Simulation summary

SrNiO3 (P63mc), -2.25% biaxial strain in the (11-20) plane by PET-OMat-S (machine-learned potential) → volume per atom 12.0 Å3/atom